{"formula": "Lu3InO", "sg": "Pm-3m", "xc": "r²SCAN", "mass density [g/cm3]": 10.92, "E_hull (compound itself excluded from the hull) [meV atom⁻¹]": 92, "cohesive energy of the solid [eV atom⁻¹]": 5.09, "D(EF) [per eV per atom]": 0.64}
{"formula": "hexagonal CuAlO2 (10-10) with a cubic AlP (110) overlayer", "xc": "r2SCAN+rVV10", "work of interfacial separation [J/m²]": 1.02, "closest atomic contact across the interface [angstrom]": 1.85, "interface dipole Δ [eV]": 0.690}
{"formula": "Sc5Cu2Bi", "sg": "P4/mmm, #123", "xc": "r²SCAN", "maximum on-site magnetic moment [μ_B]": 0.71, "μ_0M_s [T]": 0.00, "Fermi-level spin polarization magnitude [%]": 0.00, "FM stabilisation energy against the most favourable competing order [meV per magnetic atom]": -41}
{"formula": "cubic Si (100) on top of NaCl-type HoN (100)", "xc": "r2SCAN+rVV10 with HSE06 band edges", "remark": "4f levels left out", "valence-band offset (Si minus HoN) [eV]": 0.643, "conduction-band offset (Si minus HoN) [eV]": 0.929}
{"formula": "Pm-3m PrB6(111) on P-3m1 La2O3(0001), fit 2", "xc": "r2SCAN+rVV10", "closest atomic contact across the interface [angstrom]": 1.54, "interface dipole Δ [eV]": 1.08}
{"formula": "orthorhombic PbCl2 (001) on top of orthorhombic Rb2PtS2 (001)", "xc": "r2SCAN+rVV10 with HSE06 band edges", "valence-band offset (PbCl2 minus Rb2PtS2) [eV]": -2.51, "conduction-band offset (PbCl2 minus Rb2PtS2) [eV]": -0.661}
{"formula": "SnSe (010) (Cmcm) with a cubic InP (110) overlayer, fit 2", "xc": "r2SCAN+rVV10", "work of interfacial separation [J/m²]": 0.438, "closest atomic contact across the interface [angstrom]": 2.87, "interface dipole Δ [eV]": 0.451}
{"formula": "AlP/GaAs0.875P0.125 on GaP(001)", "xc": "HSE06 + SOC", "conduction-band offset (GaAs0.875P0.125 minus AlP) [eV]": 0.619, "valence-band offset (AlP minus GaAs0.875P0.125) [eV]": -1.26, "calculated band gap of AlP [eV]": 2.20, "calculated band gap of GaAs0.875P0.125 [eV]": 1.56}
{"formula": "cubic CaF2 (110) on top of rhombohedral MgTiO3 (01-12)", "xc": "r2SCAN+rVV10 with HSE06 band edges", "valence-band offset (CaF2 minus MgTiO3) [eV]": -2.30, "conduction-band offset (CaF2 minus MgTiO3) [eV]": 1.93}
{"formula": "Ti3WB4", "sg": "Pmmm, #47", "xc": "r²SCAN", "enthalpy of formation [eV atom⁻¹]": -0.84}
{"formula": "W3ReC4", "sg": "P-6m2", "xc": "r²SCAN", "mass density [g/cm3]": 15.85, "E_hull (compound itself excluded from the hull) [meV atom⁻¹]": 44, "cohesive energy of the solid [eV atom⁻¹]": 7.84, "D(EF) [per eV per atom]": 0.16}
{"formula": "cubic C (110) with a D8m W5Si3 (110) overlayer", "xc": "r2SCAN+rVV10", "closest atomic contact across the interface [angstrom]": 1.84}
{"formula": "anosovite-type Ta3N5 (023) with a tetragonal KrF2 (101) overlayer", "xc": "r2SCAN+rVV10", "work of interfacial separation [J/m²]": 2.90, "closest atomic contact across the interface [angstrom]": 1.87, "interface dipole Δ [eV]": 1.80}
{"formula": "Cu2Mg11S12", "sg": "P-3m1, #164", "xc": "DD-r2SCANH with spin-orbit coupling", "calculated bandgap [eV]": 3.75}
{"formula": "rhombohedral Ca2AsI (10-14) with a tetragonal BiOCl (001) overlayer", "xc": "r2SCAN+rVV10", "work of interfacial separation [J/m²]": 0.311, "closest atomic contact across the interface [angstrom]": 2.86, "interface dipole Δ [eV]": 0.594}
{"formula": "monolayer GaSe on Tl(10-10)", "xc": "r2SCAN+rVV10", "ideal work of separation (unrelaxed) [J/m²]": 0.320, "vertical separation dz at the interface [angstrom]": 3.11, "contact work function [eV]": 3.67, "shift of the vacuum level caused by the 2D overlayer [eV]": 0.193}